r2SCAN+D3(BJ) gives C₆H₁₆Al₂Cl₄N₂ (space group P1̄) (-0.5% uniaxial strain along [010]) a volume per atom of 11.2 Å³/atom.